UO3 (P212121), (100) surface, 13.0 Å film | HISS (remark: doubtful: it includes the strain energy of another functional's geometry) | E_surf 0.64 J m⁻²
Li4Ba2SrCaBi4 (No. 12) | GGA-PBEsol | formation energy per atom -0.87 eV/atom
InTiF5 (No. 44) | GGA-PBEsol | average volume per atom 18.8 Å3/atom
V2CuNi5 (Cmmm) | SevenNet-l3i5 (machine-learned potential) (remark: doubtful: the cell and its end members may not have kept one structure) | enthalpy of mixing ΔH_mix from the I4/mmm end members VNi3 and VCu3 5.526 meV/atom
Ca3MnGa3Ge2 (No. 189), (10-10) slab, 6.0 Å film | PBEsol+DMFT | largest persistent d-electron local moment in the paramagnet 3.547 Bohr magnetons | highest instantaneous on-site magnetic moment of the d electrons 3.673 Bohr magnetons
Sn5Ge3Si4 (No. 1), V_Si^0 (next to 2 Ge, 1 Si and 1 Sn), 24-atom cell, from the pure elements | LDA (remark: doubtful) | defect formation energy 1.30 eV
Rh4NiZnIn2 (No. 123), Ag_Zn, 1 in 4 | GGA-PBEsol | ΔE_sub 1.33 eV
Cs2CO3 (No. 14), N_O (site 1 of 3), 1 in 12 | GGA-PBEsol | net spin magnetisation per cell 1 Bohr magnetons | largest local spin magnetic moment μ_spin 0.404 Bohr magnetons
TiNbNi (No. 46), V_Nb^0, 24-atom cell | r²SCAN | density of states within about 0.4 eV of the Fermi energy 1.044 states/eV per atom
Sc4Ge2Sb (No. 122) | GGA-PBEsol | density of states within about 0.4 eV of the Fermi energy 0.735 states/eV per atom
Cs2TlRuF6 (Fm-3m), (110) surface, 9.8 Å film | PBEsol+DMFT | largest persistent d-electron local moment in the paramagnet 0.971 Bohr magnetons | highest instantaneous on-site magnetic moment of the d electrons 1.249 Bohr magnetons | mass enhancement factor 1.000
VCo6Ge (No. 123), In_Ge, 1 in 4 | r²SCAN (remark: doubtful) | ΔE_sub 0.83 eV
L21 TaCo2Al | GGA-PBEsol | magnetic moment 0.49 μB per atom [experiment: saturation moment per atom = 0.375 μB (L2_1)]
TaMnFeSn (F-43m), (110) surface, 12.9 Å film | GGA-PBEsol (remark: doubtful) | E_surf 2.19 J m⁻²
InP (No. 136), (100) slab, 17.9 Å film | vdW-DF-cx | ionization potential (IP) 5.33 eV [experiment: InP (F-43m): ionisation energy = 5.65 eV ((100) face, cleaned and annealed surface, UV photoemission)]
WSTe (No. 44), 2D slab, 1 layer | r²SCAN+D3(BJ) | electron affinity (EA) 3.76 eV
W3MoRu12 (Pmm2), neutral W-on-Ru antisite (site 2 of 8), 32-atom cell, from the pure elements | BEEF-vdW (remark: doubtful: it includes the strain energy of another functional's geometry) | defect formation energy 0.67 eV
Co2Ni2GeSi3 (No. 42), (110) slab, 11.0 Å film | GGA-PBEsol | density of states within about 0.2 eV of the Fermi energy 0.576 states/eV per atom | largest local spin magnetic moment μ_spin 0.200 Bohr magnetons
CsCaBr3 (No. 63), (100) slab, 4.3 Å film | vdW-DF3-opt1 (remark: doubtful: it includes the strain energy of another functional's geometry) | E_surf 0.29 J m⁻²
TaMn (No. 221), (110) slab, 6.4 Å film | HSE (remark: doubtful: it includes the strain energy of another functional's geometry) | E_surf 2.35 J m⁻²
NbVAl6 (No. 123), Vac_Al^0 (next to 8 Al, 2 Nb and 2 V), 32-atom cell, from the pure elements | PET-OMAD-S (machine-learned potential) | defect formation energy 2.08 eV
SiSSe (P21/c) | HSE06+D3 | average volume per atom 26.2 Å3/atom
MgSc4PdCu2 (No. 166), (11-20) slab, 7.0 Å film | r²SCAN | mean NN distance 2.740 angstrom | separation of the film's two opposite outermost atomic planes 5.570 angstrom | shortest interatomic distance d_min 2.609 angstrom
Sr4Ir2CdIn3 (No. 8) | r²SCAN+SOC | density of states within about 0.4 eV of the Fermi energy 0.619 states/eV per atom